Task: estimate the optB88-vdW//rev-vdW-DF2 result for the reaction HfHN* → HfN* + H* on Hf/N-terminated HfN(100) (remark: this method puts whole depositions too far uphill; the program warned about an electronic state).
Answer: reaction energy E_rxn, non-interacting separate adsorbates 0.44 eV